First-principles data

[optB88-vdW//rev-vdW-DF2] elementary step CHCO* + * → CH* + CO* on Ir(211) (remark: the same calculation in rev-vdW-DF2 missed its lab check): forward activation barrier from the adsorbed reactant = 0.44 eV
[rev-vdW-DF2] reaction Ni(CH2CHCH2)(Cp)* → Ni(Cp)* + CH2CHCH2* on Al/Ni-terminated NiAl(110) (remark: this method missed its lab check; DFT didn't follow the whole path): forward activation barrier from the adsorbed reactant = 1.23 eV, Ea,app (from the gas-phase reactant) = 0.62 eV
[r2SCAN+rVV10//rev-vdW-DF2] reaction Ru(dmbd)(CO)3* → Ru(CO)3* + dmbd* on Ru(0001) precovered with 1.3 dmbd per nm², 1.59 nm² cell, dmbd: 2,3-dimethylbutadiene (remark: the same calculation in rev-vdW-DF2 missed its lab check on clean surfaces' barriers; a ligand is bound by another atom than usual; a lower path may have been missed; only an estimate, as no saddle converged): forward activation barrier from the adsorbed reactant = 1.45 eV
[RPBE//rev-vdW-DF2] surface reaction CH3C(CH)N_ads → CH3C(C)N_ads + H_ads on single-crystal Co(0001): forward activation barrier from the adsorbed reactant = 0.76 eV